First-principles data

When NiCuGa (space group Amm2) is calculated with AM05, the energy of formation is -0.11 eV/atom.